First-principles data

rev-vdW-DF2 run on Ni(CO)3 adsorbed on the (111) face of NiSi terminated by both nickel and silicon and already bearing 5.2 silicon adatoms per square nanometer, 1.16 nm² of surface per periodic cell (remark: this method missed its lab check on clean surfaces) finished: formation energy (against Ni(s), CH4(g), H2O(g) and H2(g)) = 4.97 eV
HSE06 on r²SCAN geometries run on amorphous In-Ga-Zn-O (In:Ga:Zn = 3:1:2), O atom (bonded to 2 In and 1 Zn; 3.02 Å from the defect) at an O vacancy holding two H (charge 0; as two H on metals; the missing O was bonded to 2 In and 1 Ga; nearest metals Ga at 1.8 Å, In at 2.1 Å, In at 2.4 Å, Ga at 3.4 Å and Zn at 3.5 Å) (remark: such values missed their lab check; a learned potential made the glass) finished: quadrupole coupling C_Q of ¹⁷O = 5.57 MHz
r²SCAN+rVV10 run on monoclinic (P21/c) HfO2 with La on 6.25% of the cation sites, compensating vacancies on 1.56% of the O sites and uncompensated vacancies on 1.56% of the O sites, stress-free, one quasi-random Hf30La2O62 cell (remark: not checked against measurements) finished: mean static permittivity (at fixed strain) = 18.5, mean optical permittivity = 4.90, lowest principal static permittivity (at fixed strain) = 15.4, middle principal static permittivity (at fixed strain) = 19.1, highest principal static permittivity (at fixed strain) = 20.9
PBE0-D3(BJ)//ωB97X-D3(BJ) run on the gas-phase dissociative electron attachment e⁻ + SiOClBr → SiClBr⁻ + O (remark: not checked against measurements) finished: thermochemical threshold energy at 0 K = 3.90 eV